Computed values

We ran r²SCAN on Cu2CdGeS2Se2 [Fmm2] and found that its lowest optical-branch frequency at the BZ center (negative for an imaginary mode) is 52.40 cm-1. We ran r²SCAN on Mo<sub>7</sub>Rh [P4/mmm, #123] and found that its formation energy is 0.07 eV/atom.